DFT results

Measurements on unstrained CdS (P63mc) find a density of 4.82 g/cm³ (300 K).
Task: estimate the DFT (r2SCAN) result for rock-salt CdS in Fm-3m (+2% biaxial strain in the (001) plane).
Answer: crystal density 5.755 g/cm^3, mean nearest-neighbor separation 2.688 Å, d_min(S–first shell) 2.688 Å, maximum first-shell bond length around sulfur 2.784 Å and strain perpendicular to the (001) plane -1.520 %